DFT results

HSEsol predicts that rhombohedral CoPtNi₃ (R3m, no. 160) has a theoretical band gap of 0.0 eV.

HSEsol gives an orthorhombic SnSeTe(010) slab (Pnma, no. 62) (8.1 Å thick layer) a theoretical band gap of 0.8 eV.

PBEsol gives an orthorhombic Ca₂AuGa(010) slab (Amm2, no. 38) (8.2 Å thick layer) a theoretical band gap of 0.0 eV.

PBEsol gives a (0001)-cut slab of V (roughly 11 angstroms thick) a theoretical band gap of 0.0 eV.

M08-SO gives monoclinic GaAl₄P₄Sb (C2, no. 5) a theoretical band gap of 2.9 eV.

PBEsol predicts that an orthorhombic YAsS(010) slab (Pnma, no. 62) (7.5 Å thick layer) has a theoretical band gap of 0.4 eV.

HSE03 predicts that a rhombohedral AgInSe₂(11-20) slab (R3m, no. 160) (6.5 Å thick layer) has a theoretical band gap of 1.4 eV. Measurements on bulk AgInSe2 (chalcopyrite, I-42d) find a band gap of 1.24 eV.

r2SCAN+rVV10 gives a trigonal Co₂GaGe₂(0001) slab (P-3m1, no. 164) (18.9 Å thick layer) a theoretical band gap of 0.0 eV.

HSE06 predicts that a (100)-cut slab of Ba₆CaMg (approximately 10 Å in thickness, {110}-oriented with respect to the parent tetragonal axes) has a theoretical band gap of 0.0 eV.

HSE12s gives a monoclinic Ag₄Al₃(001) slab (C2/m, no. 12) (13.0 Å thick layer) a theoretical band gap of 0.0 eV.

HSE12 predicts that orthorhombic IrPdCoNiSi₂ (Pmm2, no. 25) has a theoretical band gap of 0.0 eV.

HSE06 predicts that Sn2PbGe2STe4 (P1) has a theoretical band gap of 0.9 eV.

HSEsol predicts that a hexagonal PtPd₃(11-20) slab (P-6m2, no. 187) (4.1 Å thick layer) has a theoretical band gap of 0.0 eV.

HSE06 gives Pt4Sn (I4/m) a theoretical band gap of 0.0 eV.

r2SCAN gives a tetragonal YScSi(100) slab (I4/mmm, no. 139) (4.2 Å thick layer) a theoretical band gap of 0.0 eV.

HISS+SOC gives trigonal ZrSn₂S₆ (P-31m, no. 162) a theoretical band gap of 2.0 eV.

r2SCAN gives the (0001) surface of Ta5W2 (R-3m) (6.5 Å film) a theoretical band gap of 0.0 eV.

M08-SO predicts that Pb4Cd3TeS2Se4 (Cm) (remark: doubtful: the cells may differ in a second way, such as a distortion that only some of them made, so their differences needn't come from the stated change) has a theoretical band gap of 3.1 eV.

HSE06 predicts that a L12 TaRh₃(111) slab (8.9 Å thick layer) has a theoretical band gap of 0.0 eV.

PBEsol+U gives a tetragonal Na₄UO₅(001) slab (I4/m, no. 87) (4.6 Å thick layer) a theoretical band gap of 2.9 eV.

vdW-DF-cx predicts that the (100) surface of Sn2HgBi2 (P4/mbm) (12.9 Å film) has a theoretical band gap of 0.0 eV.

HSE06 predicts that an orthorhombic Cd₃S₂Te(100) slab (Imm2, no. 44) (4.3 Å thick layer) has a theoretical band gap of 3.0 eV.

PBEsol gives the (100) surface of AuAsTe (C2/m) (5.7 Å film) a theoretical band gap of 0.6 eV.

HSEsol predicts that an orthorhombic TaAu₅(010) slab (Amm2, no. 38) (8.4 Å thick layer) has a theoretical band gap of 0.0 eV.

HSE06 predicts that tetragonal GeSc₂Te₄ (I-4m2, no. 119) has a theoretical band gap of 0.8 eV.

PBE0 predicts that monoclinic Y₂MoWAs₆ (Pm, no. 6) has a theoretical band gap of 0.6 eV.

PBEsol+DMFT gives the (111) surface of Co6BSn2 (Fm-3m) (4.3 Å film) a theoretical band gap of 0.0 eV.

r2SCAN predicts that tetragonal Hf₂PdCu₂ (P4/mbm, no. 127) has a theoretical band gap of 0.0 eV.

HISS+SOC predicts that an orthorhombic TlPbBr₃(100) slab (Cmcm, no. 63) (8.7 Å thick layer) has a theoretical band gap of 3.3 eV.

HSE12 gives a tetragonal Nb₄ZnSi(101) slab (P4/mcc, no. 124) (7.8 Å thick layer) a theoretical band gap of 0.0 eV.

PBEsol+D3 gives monoclinic Hg₃CdS₂Te₂ (Cm, no. 8) a theoretical band gap of 0.0 eV.

optB88-vdW gives cubic Rh₂ZnGe (Fm-3m, no. 225) a theoretical band gap of 0.0 eV.